* monoclinic HfO₂(001) after amination to coverages of 3.8 nm⁻² bridging NH₂ and 3.8 nm⁻² bridging OH, MoF6 adsorbed, slab cell with a surface area of 1.06 nm²: transition-state theory on r2SCAN+rVV10 (remark: not checked against measurements; includes a surface proton's move; the slab has a lower form) Arrhenius parameter Ea of molecular desorption at 250 °C 1.40 eV, lg(A/s⁻¹) for desorption of the undissociated molecule, T = 250 °C 17.8, lg(k_des/s⁻¹), molecular desorption, T = 150 °C 1.1, lg(k_des/s⁻¹), molecular desorption, T = 250 °C 4.3, lg(k_des/s⁻¹), molecular desorption, T = 350 °C 6.4, lg(k_des/s⁻¹), molecular desorption, T = 450 °C 8.0